Simulation summary

At the PBEsol+D3 level, a sheet of bismuth telluroiodide (BiTeI) (space group No. 186) (2 layers) shows an orientationally averaged effective hole mass (harmonic average) of 0.901 m0.